Simulation summary

We ran HSE06-D3(BJ)//r2SCAN+rVV10 on the reaction O-H* + ZnEt2 → O-ZnEt* + C2H6 (first ligand exchange) on hydroxylated MgO(111), with 13.1 bridging OH per nm² (simulation cell of area 0.91 nm²) and found that its computed electronic gap of the thin slab model with its surface states prior to the reaction step is 3.84 eV, its ε_HOMO of the starting slab relative to the vacuum level is -4.51 eV, its slab LUMO energy relative to vacuum before the reaction step is -0.67 eV, its computed electronic gap of the thin slab model with its surface states in the TS structure is 2.69 eV, its computed thin-slab E_g including surface states after reaction and desorption of any gaseous byproduct is 3.79 eV and its slab HOMO energy vs. vacuum after reaction (any gas-phase product removed) is -5.50 eV.
We ran LAK + Landauer transport on W occupying the Al sublattice at the Σ9 (221)[11̄0] symmetric tilt boundary of CsCl-structured NiAl (4.06 solutes per nm² of boundary) (remark: the same calculation in r2SCAN missed its lab check on pure metals' clean boundaries; a lower structure may exist; may not be converged) and found that its Δγ_GB (specific resistance change from the clean GB) is 0.4 fΩ m², its resistance–area product (RA) is 1.58 fΩ m², its mean probability of electron backscattering at the interface is 62.5 % and its G/A (Landauer) is 0.3961 ×10¹⁵ S/m².